How well do first-principles methods describe Co2MnO4 (Fd-3m)?

Net moment: calculated: r2SCAN+U 0 μB/atom; r²SCAN 0 μB/atom | expt.: 0.0057 μB (saturation moment per atom, spinel); 0.014 μB (saturation moment per atom, spinel, 0 K, approximate)